DFT results

According to r2SCAN+rVV10, trimethylsiloxy-functionalized α-cristobalite SiO<sub>2</sub>(101) (2.4 OSiMe3 and 2.4 OH per nm²) with adsorbed BCl<sub>3</sub> (coverage 0.61 per nm², reacted: split into BCH3Cl2 (with CH3 from the surface, unbound) and Cl (on Si), 1 B-Cl bond opened) (remark: not checked against measurements; one of several forms of this termination; other products may be lower) has a reactive adsorption energy from the gas (negative if exothermic) of -0.99 eV.